First-principles data

In substituting for Al (In_Al) in Sc2AlN (space group P63/mmc) (1 in every 8 substituted) was studied in DFT-PBEsol, where its substitution energy equals -0.3 eV. Within HSE12s, YNi2In(10-10) (space group P63/mmc) (7.5 Å thick) is found to have a work function of 3.5 eV. CoNi4Cu (space group P4/mmm) was studied in DFT-PBEsol, where its volume equals 11 Å³ per atom. Within DFT-PBEsol, the (11-20) surface of Cs3K2AuAs2 (space group R-3m) (14.9 Å film) is found to have an ionization potential of 2.3 eV. The (110) surface of Ta2WMo (space group P4mm) (4.5 Å film) was studied in v2-sregTM, where its work function equals 4.7 eV. Within DFT (r2SCAN), TaNbB2 (space group P4/mmm) is found to have a density of states within about 0.4 eV of the Fermi level of 0.198 states/eV per atom and an energy of mixing from TaB and NbB in the Fm-3m structure of -0.758 meV/atom. Within mBEEF, Zn substituting for Ni (Zn_Ni) in Zr2Pt3NiSi4 (space group P-4m2) (1 in every 4 substituted) is found to have a density of states within about 0.4 eV of the Fermi level of 0.327 states/eV per atom. Within PET-OMAD-S (machine-learned potential), the (100) surface of CaIrB (space group C2/m) (10.4 Å film) (remark: doubtful) is found to have a surface energy of 1.8 J/m².